Computed values

At the r2SCAN meta-GGA level, tetragonal Co2FePd (P4/mmm) (in the FeCo2Ni lattice) shows a calculated VBM–CBM gap of 0.00 eV.
At the HSE06 hybrid DFT level, GdZnSi (P-6m2) shows an electronic DOS in a window of about ±0.2 eV centered on the Fermi energy of 0.332 states/eV per atom, a degree of spin polarisation around EF of -8.41 % and a largest atomic spin magnetic moment of 7.148 μB.